Computed values

hexagonal AlZr₃N₂ (P6₃/mmc) was studied in r2SCAN meta-GGA, where its lattice constant a equals 3.228 Å and its lattice constant c equals 19.81 Å.